Computed values

SiCl4 adsorbate on a tetragonal MoSi2(112) slab with Si termination and a pre-existing Mo adlayer of 19.4 atoms nm⁻², surface cell area 1.24 nm²
functional: rev-vdW-DF2
remark: an adsorbed state may be short-lived; it may split as it lands
shortest Cl-Mo distance (adsorbate Cl, surface Mo): 2.50 angstrom
longest Cl-Si bond length in the adsorbate: 2.14 angstrom

MoCp2Cl2 adsorbed on Mo(110) precovered with 9.1 O per nm², surface cell area 1.75 nm²
functional: rev-vdW-DF2
shortest Cl-Mo distance (adsorbate Cl, surface Mo): 2.57 angstrom
longest Mo-C bond length in the adsorbate: 2.39 angstrom
longest carbon-carbon bond length in the adsorbate: 1.44 angstrom
longest Mo-Cl bond length in the adsorbate: 2.61 angstrom